crystal & space group & theory & result \\
\hline
Yb$_{3}$AuIn$_{3}$Ge$_{2}$ & P$\bar{6}$2m & r²SCAN & average atomic basin volume of ytterbium from Bader analysis 17.4 Å3; average atomic basin volume of gold from Bader analysis 26.8 Å3; average atomic basin volume of indium from Bader analysis 23.1 Å3; average atomic basin volume of germanium from Bader analysis 28.4 Å3 \\
Li$_{4}$Cr$_{3}$Ti$_{5}$O$_{16}$ & Cm & r2SCAN+U & average atomic basin volume of lithium from Bader analysis 2.9 Å3; average atomic basin volume of chromium from Bader analysis 7.7 Å3; average atomic basin volume of titanium from Bader analysis 7.1 Å3; average atomic basin volume of oxygen from Bader analysis 13.1 Å3 \\
C$_{6}$O$_{3}$N$_{6}$ & P2$_{1}$ & r2SCAN+rVV10 & average atomic basin volume of carbon from Bader analysis 8.0 Å3; average atomic basin volume of oxygen from Bader analysis 14.0 Å3; average atomic basin volume of nitrogen from Bader analysis 16.3 Å3 \\
CsAgF$_{2}$ & Cmcm & r²SCAN & average atomic basin volume of cesium from Bader analysis 31.1 Å3; average atomic basin volume of silver from Bader analysis 20.0 Å3; average atomic basin volume of fluorine from Bader analysis 14.6 Å3 \\
Rb3Pb2US6 & C2/m & r2SCAN+rVV10 & average atomic basin volume of rubidium from Bader analysis 28.0 Å3; average atomic basin volume of lead from Bader analysis 25.3 Å3; average atomic basin volume of uranium from Bader analysis 18.7 Å3; average atomic basin volume of sulfur from Bader analysis 32.2 Å3 \\
Sc6Ru5Al7 & P63/mcm & r²SCAN & average atomic basin volume of scandium from Bader analysis 11.5 Å3; average atomic basin volume of ruthenium from Bader analysis 31.4 Å3; average atomic basin volume of aluminum from Bader analysis 10.7 Å3 \\
Zr$_{3}$Cu$_{5}$Al$_{6}$ & Pmmn & r²SCAN & average atomic basin volume of zirconium from Bader analysis 15.4 Å3; average atomic basin volume of copper from Bader analysis 21.1 Å3; average atomic basin volume of aluminum from Bader analysis 10.9 Å3 \\
LaAu$_{4}$Ga$_{2}$Al & R$\bar{3}$m & r²SCAN & average atomic basin volume of lanthanum from Bader analysis 21.9 Å3; average atomic basin volume of gold from Bader analysis 24.2 Å3; average atomic basin volume of gallium from Bader analysis 15.9 Å3; average atomic basin volume of aluminum from Bader analysis 6.3 Å3 \\
Fe$_{2}$As$_{3}$ & R$\bar{3}$c & r²SCAN & average atomic basin volume of iron from Bader analysis 10.8 Å3; average atomic basin volume of arsenic from Bader analysis 19.3 Å3 \\
BaMo$_{2}$O$_{2}$(P$_{2}$O$_{7}$)$_{2}$ & P2$_{1}$/c & r2SCAN+U & average atomic basin volume of barium from Bader analysis 24.4 Å3; average atomic basin volume of molybdenum from Bader analysis 9.7 Å3; average atomic basin volume of phosphorus from Bader analysis 2.8 Å3; average atomic basin volume of oxygen from Bader analysis 15.6 Å3 \\
LaTa3O9 & Pnma & r²SCAN & average atomic basin volume of lanthanum from Bader analysis 17.8 Å3; average atomic basin volume of tantalum from Bader analysis 8.9 Å3; average atomic basin volume of oxygen from Bader analysis 12.7 Å3 \\
Sc$_{4}$Cu$_{2}$In$_{5}$ & P2/m & r²SCAN & average atomic basin volume of scandium from Bader analysis 12.3 Å3; average atomic basin volume of copper from Bader analysis 19.7 Å3; average atomic basin volume of indium from Bader analysis 28.0 Å3 \\
Cs2ZrSe3 & Cmcm & r2SCAN+rVV10 & average atomic basin volume of cesium from Bader analysis 40.0 Å3; average atomic basin volume of zirconium from Bader analysis 14.9 Å3; average atomic basin volume of selenium from Bader analysis 42.0 Å3 \\
MoBr$_{3}$ & P6$_{3}$/mcm & r2SCAN+U+rVV10 & average atomic basin volume of molybdenum from Bader analysis 15.0 Å3; average atomic basin volume of bromine from Bader analysis 34.7 Å3 \\
TaRhAu & Imm2 & r²SCAN & average atomic basin volume of tantalum from Bader analysis 12.9 Å3; average atomic basin volume of rhodium from Bader analysis 16.8 Å3; average atomic basin volume of gold from Bader analysis 18.9 Å3 \\
Sc$_{2}$Co$_{5}$P$_{3}$ & Cmc2$_{1}$ & r²SCAN & average atomic basin volume of scandium from Bader analysis 9.5 Å3; average atomic basin volume of cobalt from Bader analysis 11.7 Å3; average atomic basin volume of phosphorus from Bader analysis 15.2 Å3 \\